Calculated properties

PBEsol run on Nb6Ga3N2 (space group P63/mcm), partner: Zn(0001), face: (0 0 1) finished: work of adhesion to Zn(0001) by PBEsol = 3.15 J/m², wetting ratio with Zn(0001) by PBEsol = 3.26
PBEsol run on niobium(III) nitride (space group P-6m2, no. 187), partner: Zn(0001), face: (0 0 1) finished: work of adhesion to Zn(0001) by PBEsol = 2.23 J/m², wetting ratio with Zn(0001) by PBEsol = 2.31, energy of the interface with Zn(0001) by PBEsol = 1.67 J/m²
PBEsol run on elemental chromium (space group Pm-3n, no. 223), partner: Zn(0001), face: (1 0 0) finished: work of adhesion to Zn(0001) by PBEsol = 3.39 J/m², wetting ratio with Zn(0001) by PBEsol = 3.51